We ran ωB97M-V without VV10//ωB97X-D3(BJ) on gaseous SrH (name: strontium monohydride) (remark: not checked against measurements) and found that its mean static electronic polarizability is 24.3 Å³.